1. tetragonal LaNiBi$_{2}$ in P4/nmm, (100) slab, ISPIN = 1: r2SCAN meta-GGA surface energy 0.75 J/m²